Calculated properties

Task: estimate the LDA result for aluminum substituting for mercury (AlHg) in β-mercury(II) sulfide (No. 216) (substituted fraction x = 1/16) (remark: doubtful).
Answer: substitution energy -1.6 eV